[r2SCAN] SrMg3Rh (space group Pm-3m): unscreened intraband plasma energy = 4.64 eV, lowest volume plasmon energy E_p = 9.34 eV, absorptance averaged over the solar spectrum in the opaque limit = 49 %, light transmittance τ_v of a 10 nm layer = 35 %, mean ε2 over 800–2500 nm (interband only, no Drude term) = 7.2
[r2SCAN] ordered MgIn0.5Ga0.5 (space group No. 225): unscreened intraband plasma energy = 8.05 eV, lowest volume plasmon energy E_p = 12.07 eV, negative of the ratio of the real to the imaginary part of the permittivity at 633 nm = 6.9, absorptance averaged over the solar spectrum in the opaque limit = 13 %, light transmittance τ_v of a 10 nm layer = 32 %, mean ε2 over 800–2500 nm (interband only, no Drude term) = 28
[r2SCAN+rVV10] LaInBi2 (space group No. 123): unscreened intraband plasma energy = 4.62 eV, minimum unscreened ħω_p over polarizations = 4.01 eV, lowest volume plasmon energy E_p = 10.95 eV, negative of the ratio of the real to the imaginary part of the permittivity at 633 nm = 0.28, absorptance averaged over the solar spectrum in the opaque limit = 38 %, light transmittance τ_v of a 10 nm layer = 30 %
[r2SCAN] Zr6IrGe2 (space group P-62m): unscreened intraband plasma energy = 3.14 eV, minimum unscreened ħω_p over polarizations = 2.41 eV, lowest volume plasmon energy E_p = 17.52 eV, negative of the ratio of the real to the imaginary part of the permittivity at 633 nm = 0.00, absorptance averaged over the solar spectrum in the opaque limit = 42 %, light transmittance τ_v of a 10 nm layer = 23 %
[r2SCAN] Nb2Ru (space group No. 164): unscreened intraband plasma energy = 5.04 eV, minimum unscreened ħω_p over polarizations = 4.82 eV, lowest volume plasmon energy E_p = 10.89 eV, negative of the ratio of the real to the imaginary part of the permittivity at 633 nm = 0.14, absorptance averaged over the solar spectrum in the opaque limit = 34 %, light transmittance τ_v of a 10 nm layer = 9 %
[r2SCAN] Nb5Mo4Ru (space group P4/mmm): unscreened intraband plasma energy = 5.91 eV, minimum unscreened ħω_p over polarizations = 4.80 eV, lowest volume plasmon energy E_p = 11.11 eV, negative of the ratio of the real to the imaginary part of the permittivity at 633 nm = 0.25, absorptance averaged over the solar spectrum in the opaque limit = 33 %, light transmittance τ_v of a 10 nm layer = 17 %
[r2SCAN] Zr2Ti3Si4 (space group No. 14): unscreened intraband plasma energy = 2.83 eV, minimum unscreened ħω_p over polarizations = 2.43 eV, lowest volume plasmon energy E_p = 18.12 eV, absorptance averaged over the solar spectrum in the opaque limit = 48 %, light transmittance τ_v of a 10 nm layer = 26 %, spectral width of the indefinite-permittivity range = 0.00 eV
[r2SCAN] Ti4AsTe5 (space group C2/m): unscreened intraband plasma energy = 2.05 eV, minimum unscreened ħω_p over polarizations = 1.17 eV, lowest volume plasmon energy E_p = 17.87 eV, absorptance averaged over the solar spectrum in the opaque limit = 53 %, light transmittance τ_v of a 10 nm layer = 42 %, spectral width of the indefinite-permittivity range = 0.00 eV